Simulation summary

ThCu$_4$Al$_8$ (space group I4/mmm) / r2SCAN+rVV10 / density 5.85 g cm⁻³ / formation energy with respect to competing phases 7 meV atom⁻¹ / cohesive energy (E$_{coh}$) 4.36 eV/atom / DOS(E$_F$) 0.36 per eV per atom
chromium diphosphide (space group C2/m) / DFT (r2SCAN) / density 5.03 g cm⁻³ / formation energy with respect to competing phases 82 meV atom⁻¹ / cohesive energy (E$_{coh}$) 3.77 eV/atom / DOS(E$_F$) 0.20 per eV per atom
Bi8CoIn7O24 (space group P1), no spin / r2SCANh / density 8.76 g cm⁻³
Zr$_2$TcAl$_3$ (space group P6$_3$/mmc) / DFT (r2SCAN) / density 5.75 g cm⁻³ / formation energy with respect to competing phases -21 meV atom⁻¹ / cohesive energy (E$_{coh}$) 5.34 eV/atom / DOS(E$_F$) 0.54 per eV per atom
HfMn (space group Fd$\bar{3}$m) / DFT (r2SCAN) / density 11.06 g cm⁻³ / formation energy with respect to competing phases 12 meV atom⁻¹ / cohesive energy (E$_{coh}$) 4.96 eV/atom / DOS(E$_F$) 0.71 per eV per atom
Mg$_3$Pd$_4$In$_2$ (space group R$\bar{3}$m) / r2SCAN+rVV10 / density 7.58 g cm⁻³ / cohesive energy (E$_{coh}$) 3.78 eV/atom / DOS(E$_F$) 0.268 per eV per atom
ZrZn$_2$Ga (space group P4/mmm) / DFT (r2SCAN) / density 7.38 g cm⁻³ / formation energy with respect to competing phases -11 meV atom⁻¹ / cohesive energy (E$_{coh}$) 3.33 eV/atom / DOS(E$_F$) 0.29 per eV per atom
aluminium arsenate (space group I$\bar{4}$) / DFT (r2SCAN) / density 2.82 g cm⁻³ / formation energy with respect to competing phases 12 meV atom⁻¹ / cohesive energy (E$_{coh}$) 5.10 eV/atom; vs experimental value: AlAsO4 (alarsite, P3121): density 3.32 g/cm³